{"formula": "Cu2Si", "sg": "P4/nmm", "xc": "DFT (PBEsol)", "lowest optical phonon at the zone centre (negative if imaginary) [cm⁻¹]": 89.79}
{"formula": "Mn5Pt", "sg": "Cmmm", "xc": "DFT (PBEsol)", "remark": "doubtful", "lowest optical phonon at the zone centre (negative if imaginary) [cm⁻¹]": 137.5}
{"formula": "Ga2NP", "sg": "P-4m2", "xc": "DFT (PBEsol)", "lowest optical phonon at the zone centre (negative if imaginary) [cm⁻¹]": 83.54}
{"formula": "AuSnSb", "sg": "P3m1", "xc": "PET-MAD-S 1.6 (machine-learned potential)", "lowest optical phonon at the zone centre (negative if imaginary) [cm⁻¹]": 74.76}
{"formula": "Ga5Al2SbAs6", "sg": "R3m", "case": "+3% uniaxial strain along [11-20]", "xc": "DFT (r2SCAN)", "lowest optical phonon at the zone centre (negative if imaginary) [cm⁻¹]": 33.21}
{"formula": "Sc3InY2N6", "sg": "Pmmm", "xc": "DFT (PBEsol)", "lowest optical phonon at the zone centre (negative if imaginary) [cm⁻¹]": 47.80}
{"formula": "WVS3Se", "sg": "P3m1", "case": "+1.5% biaxial strain in the (0001) plane", "xc": "rVV10", "lowest optical phonon at the zone centre (negative if imaginary) [cm⁻¹]": 27.16}
{"formula": "InAl5P3N3", "sg": "P3m1", "xc": "DFT (r2SCAN)", "lowest optical phonon at the zone centre (negative if imaginary) [cm⁻¹]": 54.05}